Calculated properties

When gaseous Sb2⁻ (doublet, anion of: diantimony) is calculated with ωB97X-D3(BJ), the Hirshfeld charge on each Sb atom is -0.50 e and the per-atom Sb Hirshfeld spin population is 0.50.